1. Sc2NO in C2/m: GAM calculated E_gap 0.00 eV
2. body-centered cubic Li, +2.4% strain applied along the [001] axis: HISS calculated E_gap 0.00 eV; vs experiment: unstrained Li (bcc, Im-3m): band gap 0 eV (a metal, no gap)